Simulation summary

B2 HfRh was studied in rSCAN, where its D(E) averaged from about 0.2 eV below to about 0.2 eV above EF equals 0.851 states/eV per atom and its Fermi-surface average of vF equals 5.859 10⁵ m/s.